Relaxed structures from a DFT study of these cases:
- tricarbonyl(trimethylenemethane)ruthenium adsorbed on a full inhibitor layer of aniline (bound by aniline → C6H6N* + ½ H2; 3.9 per nm²) on bare Cu(100)
- the reaction Ru(tmm)(CO)3 → Ru(tmm)(CO)2* + CO* (Ru(tmm)(CO)3 = tricarbonyl(trimethylenemethane)ruthenium) at a full inhibitor layer of aniline (bound by aniline → C6H6N* + ½ H2; 3.9 per nm²) on bare Cu(100)
- tricarbonyl(trimethylenemethane)ruthenium adsorbed on a full inhibitor layer of aniline (bound by aniline → C6H6N* + ½ H2; 3.9 per nm²), less one molecule per cell, on bare Cu(100)
- the reaction Ru(tmm)(CO)3 → Ru(tmm)(CO)2* + CO* (Ru(tmm)(CO)3 = tricarbonyl(trimethylenemethane)ruthenium) at a full inhibitor layer of aniline (bound by aniline → C6H6N* + ½ H2; 3.9 per nm²), less one molecule per cell, on bare Cu(100)

They can include metastable forms and reference structures, such as a clean host or a free molecule. Learned potentials proposed many of the starting structures, and made any amorphous part.

A slab (C25Cu64H24N3O3Ru), relaxed in r2SCAN+rVV10 with the first 32 atoms held:
120
Lattice="10.07 0 0 0 10.07 0 0 0 27.5" pbc="T T F"
Cu 1.259 1.259 6
Cu 3.776 1.259 6
Cu 6.294 1.259 6
Cu 8.811 1.259 6
Cu 1.259 3.776 6
Cu 3.776 3.776 6
Cu 6.294 3.776 6
Cu 8.811 3.776 6
Cu 1.259 6.294 6
Cu 3.776 6.294 6
Cu 6.294 6.294 6
Cu 8.811 6.294 6
Cu 1.259 8.811 6
Cu 3.776 8.811 6
Cu 6.294 8.811 6
Cu 8.811 8.811 6
Cu 0 0 7.78
Cu 2.518 0 7.78
Cu 5.035 0 7.78
Cu 7.552 0 7.78
Cu 0 2.518 7.78
Cu 2.518 2.518 7.78
Cu 5.035 2.518 7.78
Cu 7.552 2.518 7.78
Cu 0 5.035 7.78
Cu 2.518 5.035 7.78
Cu 5.035 5.035 7.78
Cu 7.552 5.035 7.78
Cu 0 7.552 7.78
Cu 2.518 7.552 7.78
Cu 5.035 7.552 7.78
Cu 7.552 7.552 7.78
Cu 1.294 1.231 9.522
Cu 8.799 1.225 9.521
Cu 1.277 3.793 9.533
Cu 6.272 3.77 9.531
Cu 8.846 3.801 9.528
Cu 3.825 1.259 9.6
Cu 6.263 1.256 9.576
Cu 3.778 3.806 9.591
Cu 1.245 6.329 9.627
Cu 3.752 6.282 9.627
Cu 6.251 6.327 9.611
Cu 8.833 6.302 9.571
Cu 1.253 8.765 9.618
Cu 3.784 8.836 9.596
Cu 6.283 8.794 9.602
Cu 8.78 8.794 9.581
Cu 10.056 0.03 11.237
Cu 0.015 2.457 11.203
Cu 2.51 2.508 11.227
Cu 7.633 2.534 11.182
Cu 7.561 5.014 11.193
Cu 7.534 0.019 11.323
Cu 2.537 0.042 11.354
Cu 5.06 2.533 11.406
Cu 10.041 4.892 11.38
Cu 2.479 5.023 11.381
Cu 5.099 5.046 11.413
Cu 7.467 7.535 11.443
Cu 4.971 7.577 11.411
Cu 9.994 7.63 11.438
Cu 5.077 0.015 11.495
Cu 2.525 7.582 11.465
N 1.189 5.288 12.895
N 8.742 7.163 12.95
H 7.755 3.443 13.008
N 5.06 3.753 12.97
H 8.717 6.148 13.048
H 1.034 6.285 13.038
C 6.37 0.471 13.093
C 1.895 0.09 13.216
H 6.47 1.543 13.23
C 3.648 7.132 13.247
H 7.364 0.024 13.276
H 4.111 3.889 13.31
H 1.88 2.784 13.452
Ru 3.513 9.051 13.597
O 1.004 0.678 13.703
H 9.276 9.646 13.686
O 3.872 6.113 13.784
C 7.283 3.537 13.996
C 5.903 3.77 14.086
H 6.136 7.959 14.08
C 5.47 10.018 14.119
H 4.23 1.714 14.232
C 1.326 4.721 14.164
C 8.623 7.698 14.246
C 1.696 3.388 14.34
C 8.936 9.029 14.506
C 5.474 8.667 14.565
C 4.405 0.732 14.653
H 9.144 3.198 14.997
C 8.085 3.398 15.12
H 7.929 5.864 15.137
H 0.817 6.539 15.197
C 2.695 8.675 15.249
C 1.101 5.5 15.311
C 8.189 6.9 15.315
C 5.371 3.943 15.378
H 4.312 4.151 15.488
C 1.786 2.833 15.609
H 5.28 8.456 15.609
H 4.168 0.633 15.706
H 2.037 1.785 15.716
C 8.829 9.561 15.783
H 9.083 0.533 15.945
O 2.226 8.516 16.282
C 7.533 3.532 16.388
C 6.175 3.823 16.501
C 1.212 4.951 16.576
C 8.091 7.428 16.592
C 1.547 3.608 16.738
C 8.406 8.762 16.839
H 8.156 3.428 17.268
H 1.026 5.579 17.44
H 7.758 6.784 17.4
H 5.727 3.951 17.48
H 1.623 3.173 17.727
H 8.325 9.171 17.839

A slab (C25Cu64H24N3O3Ru), relaxed in r2SCAN+rVV10 with the first 32 atoms held:
120
Lattice="10.07 0 0 0 10.07 0 0 0 27.5" pbc="T T F"
Cu 1.259 1.259 6
Cu 3.776 1.259 6
Cu 6.294 1.259 6
Cu 8.811 1.259 6
Cu 1.259 3.776 6
Cu 3.776 3.776 6
Cu 6.294 3.776 6
Cu 8.811 3.776 6
Cu 1.259 6.294 6
Cu 3.776 6.294 6
Cu 6.294 6.294 6
Cu 8.811 6.294 6
Cu 1.259 8.811 6
Cu 3.776 8.811 6
Cu 6.294 8.811 6
Cu 8.811 8.811 6
Cu 0 0 7.78
Cu 2.518 0 7.78
Cu 5.035 0 7.78
Cu 7.552 0 7.78
Cu 0 2.518 7.78
Cu 2.518 2.518 7.78
Cu 5.035 2.518 7.78
Cu 7.552 2.518 7.78
Cu 0 5.035 7.78
Cu 2.518 5.035 7.78
Cu 5.035 5.035 7.78
Cu 7.552 5.035 7.78
Cu 0 7.552 7.78
Cu 2.518 7.552 7.78
Cu 5.035 7.552 7.78
Cu 7.552 7.552 7.78
Cu 1.304 1.246 9.528
Cu 8.818 1.246 9.505
Cu 1.28 3.814 9.542
Cu 8.848 3.801 9.541
Cu 6.265 1.241 9.568
Cu 3.823 1.265 9.579
Cu 3.791 3.83 9.605
Cu 6.271 3.777 9.556
Cu 1.235 6.341 9.626
Cu 3.737 6.287 9.594
Cu 6.238 6.301 9.629
Cu 8.825 6.291 9.579
Cu 1.242 8.793 9.593
Cu 3.791 8.807 9.603
Cu 6.262 8.754 9.63
Cu 8.791 8.776 9.552
Cu -0.001 0.034 11.235
Cu 7.61 0.015 11.22
Cu 0.015 2.467 11.216
Cu 2.513 2.544 11.216
Cu 7.62 2.496 11.196
Cu 7.575 4.998 11.222
Cu 2.542 0.068 11.342
Cu 5.075 2.482 11.375
Cu 10.064 4.911 11.392
Cu 2.508 5.082 11.42
Cu 7.447 7.526 11.436
Cu 9.972 7.637 11.432
Cu 2.452 7.674 11.41
Cu 5.097 10.024 11.444
Cu 5.095 5.025 11.531
Cu 4.886 7.52 11.566
N 1.216 5.288 12.928
C 4.305 6.236 12.909
H 7.748 3.235 13.041
N 5.06 3.561 13.016
N 8.729 7.239 12.958
H 8.719 6.231 13.117
H 1.041 6.278 13.098
H 6.747 9.809 13.137
C 2.074 0.269 13.278
H 4.111 3.662 13.362
C 5.838 0.255 13.469
H 5.917 1.333 13.466
H 2.125 2.834 13.48
Ru 3.664 9.278 13.542
H 9.071 9.823 13.527
O 1.071 0.704 13.698
C 7.289 3.395 14.025
O 3.993 5.983 14.003
C 5.907 3.608 14.124
C 1.262 4.662 14.18
H 5.999 7.769 14.231
C 8.564 7.857 14.21
C 1.764 3.373 14.356
C 8.785 9.222 14.386
C 2.502 8.338 14.637
C 5.332 9.765 14.7
C 5.297 8.358 14.802
H 9.167 3.158 15.013
H 4.195 1.471 15.142
C 8.108 3.35 15.141
H 7.966 6.04 15.208
H 0.362 6.317 15.201
C 4.256 0.403 15.302
C 0.783 5.331 15.314
C 8.172 7.1 15.327
C 5.384 3.82 15.414
H 4.321 3.994 15.53
O 1.86 7.951 15.507
C 1.764 2.773 15.61
C 8.655 9.814 15.633
H 8.844 0.805 15.737
H 2.106 1.754 15.713
H 4.895 7.886 15.689
H 3.827 0.028 16.224
C 7.572 3.544 16.41
C 6.207 3.786 16.531
C 0.828 4.755 16.569
C 8.046 7.693 16.574
C 1.315 3.461 16.73
C 8.29 9.053 16.739
H 8.212 3.508 17.283
H 0.455 5.316 17.419
H 7.744 7.082 17.418
H 5.767 3.944 17.51
H 1.336 2.99 17.705
H 8.19 9.517 17.713
